Computed values

reduced-density amorphous InGaZnO4 (ρ = 4.75 g cm⁻³), O atom (bonded to 2 In, 1 Ga and 1 Zn; 2.85 Å from the defect) at an O vacancy holding one H (charge -1; as H on metal; the missing O was bonded to 1 In, 1 Ga and 1 Zn; nearest metals Zn at 1.6 Å, Ga at 2.0 Å, In at 2.5 Å, Ga at 3.2 Å and Zn at 3.7 Å) / LAK on r²SCAN geometries (remark: such values missed their lab check; a learned potential made the glass; metals trap two of the electrons, and in HSE06 such forms are almost never as stable as charge +1) / oxygen-17 quadrupolar coupling C_Q: 3.03 MHz